First-principles data

r2SCAN+rVV10 predicts that the reaction N-H* + InMe3 → N-InMe2* + CH4 (first ligand exchange) on amorphous Si3N4 with 4.3 NH2 and 4.3 NH per nm² (1.16 nm² cell) (remark: one patch of a glass that a learned potential made) has a highest occupied level of the slab (before the step, relative to vacuum) of -4.51 eV, a lowest unoccupied level of the slab (before the step, relative to vacuum) of -0.78 eV, a change in the cell's outward dipole (at the transition state, from the surface before the step) of -0.37 e Å and a Hirshfeld charge of the reacting N atom (at the transition state) of -0.34 e.

r2SCAN+rVV10 predicts that the reaction O-H* + InEt3 → O-InEt2* + C2H6 (first ligand exchange) on α-cristobalite SiO2(101) surface with 4.9 single silanol groups/nm² (simulation cell of area 1.63 nm²) has a highest occupied level of the slab (before the step, relative to vacuum) of -8.31 eV, a lowest unoccupied level of the slab (before the step, relative to vacuum) of -1.59 eV and a change in the cell's outward dipole (at the transition state, from the surface before the step) of 0.27 e Å.

r2SCAN+rVV10 gives the etch step (*Si)2SiBr2 + Br2(g) → (*Si)SiBr3 + *SiBr (Br2 breaking the Si-Si back bond; once the site has reacted with 1 HBr) on (100) silicon with a 2×1 dimer reconstruction and every dimer atom singly H-terminated (in-plane cell area of 1.18 nm²) (remark: its k-points omit Γ, so the gap may be too wide) a highest occupied level of the slab (before the step, relative to vacuum) of -5.41 eV, a lowest unoccupied level of the slab (before the step, relative to vacuum) of -3.68 eV, a highest occupied level of the slab (after the step, with any gaseous product gone, relative to vacuum) of -5.68 eV and a lowest unoccupied level of the slab (after the step, with any gaseous product gone, relative to vacuum) of -3.94 eV.